Computed values

LDA predicts that AgCu2SbTe4 [I-42m] has a computed electronic band gap of 0.00 eV. PBEsol+DMFT gives Zr6Cr3IrPt2 [Cmmm] a computed electronic band gap of 0.00 eV. LDA gives Ca2Zn2OSe2F2 [I4/mmm] a computed electronic band gap of 2.35 eV. HSE06 gives YScCu2O2Te2 [P4mm] (in the YScCu2O2Se2 lattice) a computed electronic band gap of 1.61 eV. LDA predicts that Ir2CuZn5 [I4/mmm] (in the Ni2CuZn5 lattice) has a computed electronic band gap of 0.00 eV. PBEsol predicts that BaPb3S4 [Cmmm] (uniaxial strain ∥ [010]: -0.8%) has a computed electronic band gap of 0.71 eV. r2SCAN+SOC gives In4GaP4Sb [Imm2] (at 3 GPa) a computed electronic band gap of 0.55 eV. DD-r2SCANH+SOC predicts that Sc2Se3 [R-3] has a computed electronic band gap of 1.84 eV. Measurements on Sc2Se3 (Fddd) find a band gap of 2.13 eV. PBEsol gives Nb2Mo4CuPt [Pmmm] a computed electronic band gap of 0.00 eV. HISS gives HfNbNi [P4/nmm] a computed electronic band gap of 0.00 eV. DD-r2SCANH gives BiInO3 [Pna21] a computed electronic band gap of 4.73 eV. BEEF-vdW gives K2CaZrS4 [P2/m] a computed electronic band gap of 1.27 eV. MS1 gives CaZn2Al2Se6 [P1] a computed electronic band gap of 2.47 eV. vdW-DF3-opt1 predicts that magnesium silicide (Mg2Si) [P4/nmm] has a computed electronic band gap of 0.00 eV. Measurements on Mg2Si (antifluorite, Fm-3m) find a band gap of 0.77 eV (0 K, indirect). SG4 predicts that LuScIn4S8 [C2/m] has a computed electronic band gap of 0.00 eV. r2SCAN predicts that GeSi3C3Sn [Amm2] has a computed electronic band gap of 0.00 eV.